- ScCrIr2Sb2 (Pmn21): DFT-HSE06 calculated band gap 0.00 eV
- Ca₂IrRhSi₂ (Ibam): DFT-r2SCAN calculated band gap 0.00 eV
- O₅Sc₂Ti (Pnma): DFT-r2SCAN calculated band gap 3.65 eV
- Ba2LaUO6 (R-3): DFT-HSE06 calculated band gap 3.95 eV
- Fe₃GaLi₄O₈ (R-3m): r2SCAN+U calculated band gap 1.99 eV
- Cl₄CsF₂Sb (P4₂/m): r2SCAN+rVV10 calculated band gap 2.80 eV
- Cl₂PuS₂ (C2/m): DFT-HSE06 calculated band gap 1.36 eV
- Ba₄HfMn₃O₁₂ (R-3m): DFT-HSE06 calculated band gap 3.88 eV
- Bi₃O₅ (P-1): DFT-HSE06 calculated band gap 2.19 eV
- ReBe22 (Fd-3m): DFT-r2SCAN calculated band gap 0.00 eV; vs experimental value: band gap = 0 eV (a metal, no gap)
- Cl₄MnNa₂ (Pbam): DFT-HSE06 calculated band gap 5.19 eV
- I₆Pu₂Tl (P-31m): DFT-HSE06 calculated band gap 0.53 eV